Q: What does r²SCAN give for Ir4Si5 (space group P21/m)?
A: The shear modulus is 108 GPa and the Young's modulus is 277 GPa.

Q: What does r²SCAN give for FePd (iron palladium) (space group C2/m)?
A: The shear modulus is 60 GPa and the Young's modulus is 162 GPa.

Task: estimate the r2SCAN+rVV10 result for ordered Ga0.25Al0.75N (space group Pmn21).
Answer: shear modulus 127 GPa and Young's modulus 317 GPa

Q: What does r²SCAN give for Sc3GeN (space group Pm-3m)?
A: The shear modulus is 87 GPa and the Young's modulus is 212 GPa.

Q: What does r²SCAN give for Ir5MoPt3 (space group R-3m)?
A: The shear modulus is 133 GPa and the Young's modulus is 353 GPa.

Q: What does r²SCAN give for Ca4O5Zn (space group R-3m)?
A: The shear modulus is 56 GPa and the Young's modulus is 146 GPa.

Q: What does r²SCAN give for Ca3Nb4O14 (space group R-3m)?
A: The shear modulus is 85 GPa and the Young's modulus is 208 GPa.

Task: estimate the r2SCAN+rVV10 result for O9YZr4 (space group P1).
Answer: shear modulus 81 GPa and Young's modulus 213 GPa